Calculated properties

crystal; symmetry; theory; result
C14H14Cl2N4O4; P21/c, monoclinic; r²SCAN+rVV10; "m*_DOS (electrons) 9.1 mₑ; effective density of states for electrons at T = 300 K 6.9e+20 cm⁻³; energy separation between the two lowest conduction bands 0.00 eV; effective mass of holes 13 mₑ; hole density-of-states effective mass 13 mₑ; NV (300 K) 1.2e+21 cm⁻³"
CaIrInGa; C2/m, monoclinic; r2SCAN; "electric field gradient Vzz at Ca -3.70 ×10²¹ V/m²; η of the EFG at Ca 0.79; absolute value of the nuclear quadrupole coupling constant of calcium 3.65 MHz; Ca NQR frequency ν_NQR (highest line) 0.730 MHz; electric field gradient Vzz at In -8.65 ×10²¹ V/m²; η of the EFG at In 0.78"
C20H16Cl2O4; P-1, triclinic; r²SCAN+rVV10; energy separation between the two highest valence bands 0.00 eV
Ru2Rh2Pt; P-3m1, trigonal; r2SCAN; ρλ figure of merit along the worst transport axis 11.3 ×10⁻¹⁶ Ω m²
HgZrSe2; R-3m, rhombohedral; r²SCAN+rVV10; "E_hull 42 meV/atom; E_coh per atom 4.17 eV per atom; D_calc 6.95 g/cm3; formation enthalpy with spin-orbit coupling -1.115 eV per atom"
Ca3YIn12; P4/mmm, tetragonal; r2SCAN; "energy width ΔE of the hyperbolic window 0.00 eV; ⟨ε2^inter⟩ (800–2500 nm) 57"
MnInIBr2; P21/m; r²SCAN+U+rVV10; "in-plane conduction-band effective mass 0.76 mₑ; m*_DOS (electrons) 2.1 mₑ; effective density of states for electrons at T = 300 K 7.5e+19 cm⁻³; separation between the lowest conduction band and the next one of the same spin 0.00 eV; effective mass of holes 1.4 mₑ; mh* (∥ layers) 1.0 mₑ"
Sr3MgP; Pm-3m, cubic; r²SCAN+rVV10; "E_hull 105 meV/atom; E_coh per atom 2.82 eV per atom; D_calc 2.57 g/cm3"
Cu2ZrTeS2; C2/m, monoclinic; r2SCAN; formation energy from the elements -0.89 eV per atom
BaLa5P6; C2/m, monoclinic; r²SCAN+rVV10; "unscreened free-carrier plasma energy ħω_p 2.44 eV; minimum unscreened plasma energy over polarizations 2.32 eV; lowest plasmon frequency 11.35 eV; percentage of solar radiation absorbed by an opaque slab 69 %; VLT (10 nm film) 55 %; energy width ΔE of the hyperbolic window 0.00 eV"
MgCd2Se2S; Cmc21, orthorhombic; GW (G₀W₀@r²SCAN); computed band gap 2.90 eV
Ba3Au2In4; C2/m, monoclinic; r2SCAN; "CIE L* 80; color coordinate a* -1; b* 9; colour coordinate C* (CIELAB) 9"
CaCuAu11; C2/m, monoclinic; r2SCAN; "mean Ca Bader volume 14.0 Å³; mean Cu Bader volume 11.4 Å³; mean Au Bader volume 19.7 Å³"
YSc2In3; P4/mmm, tetragonal; r2SCAN; "elastic shear modulus 21.9 GPa; E-modulus 59.3 GPa; Poisson's ratio ν 0.35; D_calc 6.12 g/cm3; bulk modulus 67.8 GPa; universal elastic anisotropy index 19"
Ca2HfWO6; P21/c, monoclinic; r²SCAN+U; formation energy from the elements -3.17 eV per atom
C7H4O2SZn; C2/c; r²SCAN+rVV10; "2p-projected electron count per O site in the occupied bands 4.8; normalized first moment of the occupied O 2p projected density of states about the VBM -4.05 eV; 3p-projected electron count per S site in the occupied bands 4.5; normalized first moment of the occupied S 3p projected density of states about the VBM -2.31 eV"